Within DFT (r2SCAN), ordered Ba0.5Sr0.5Al2O4 [Imm2, No. 44] is found to have a most intense Raman peak of 443 cm⁻¹, a percent area of the most intense Raman band of 32, a scattering efficiency of the most intense Raman band of 19 ×10⁻⁹ per cm per sr, a total Raman scattering efficiency of 58 ×10⁻⁹ per cm per sr and an average high-frequency dielectric constant ε_∞ of 2.87. YGaS3 [Ama2] was studied in r²SCAN+rVV10 and r²SCAN, where its most intense Raman peak equals 314 cm⁻¹, its percent area of the most intense Raman band equals 23, its scattering efficiency of the most intense Raman band equals 580 ×10⁻⁹ per cm per sr, its total Raman scattering efficiency equals 2600 ×10⁻⁹ per cm per sr and its average high-frequency dielectric constant ε_∞ equals 5.02. Within DFT (r2SCAN), Ge1 K2 O6 U1 [P42/m, No. 84] is found to have a most intense Raman peak of 752 cm⁻¹, a percent area of the most intense Raman band of 28, a scattering efficiency of the most intense Raman band of 190 ×10⁻⁹ per cm per sr, a total Raman scattering efficiency of 660 ×10⁻⁹ per cm per sr and an average high-frequency dielectric constant ε_∞ of 3.26. Pr3Si2O7Cl3 [P21] was studied in DFT (r2SCAN), where its most intense Raman peak equals 375 cm⁻¹, its percent area of the most intense Raman band equals 7, its scattering efficiency of the most intense Raman band equals 15 ×10⁻⁹ per cm per sr, its total Raman scattering efficiency equals 220 ×10⁻⁹ per cm per sr and its average high-frequency dielectric constant ε_∞ equals 3.57. Sc2 Se2 Te1 [Immm, No. 71] was studied in r²SCAN+rVV10 and r²SCAN, where its most intense Raman peak equals 120 cm⁻¹, its percent area of the most intense Raman band equals 69, its scattering efficiency of the most intense Raman band equals 11000 ×10⁻⁹ per cm per sr, its total Raman scattering efficiency equals 16000 ×10⁻⁹ per cm per sr and its average high-frequency dielectric constant ε_∞ equals 9.80. Within DFT (r2SCAN), Mg3 Mo1 O6 [R3, No. 146] is found to have a most intense Raman peak of 791 cm⁻¹, a percent area of the most intense Raman band of 28, a scattering efficiency of the most intense Raman band of 300 ×10⁻⁹ per cm per sr, a total Raman scattering efficiency of 1100 ×10⁻⁹ per cm per sr and an average high-frequency dielectric constant ε_∞ of 4.25. Heusler-type trimanganese silicide was studied in DFT (r2SCAN), where its most intense Raman peak equals 299 cm⁻¹. In the lab, CuGa0.5Al0.5Se2 (alloy, I-42d) shows an electronic permittivity of 6.48 (single crystal, in the basal plane, from reflectivity at 3000-4000 cm-1, infrared reflectivity). Within DFT (r2SCAN), ordered CuGa0.5Al0.5Se2 [I-4, No. 82] is found to have a most intense Raman peak of 184 cm⁻¹, a percent area of the most intense Raman band of 51, a scattering efficiency of the most intense Raman band of 6500 ×10⁻⁹ per cm per sr, a total Raman scattering efficiency of 13000 ×10⁻⁹ per cm per sr and an average high-frequency dielectric constant ε_∞ of 8.10.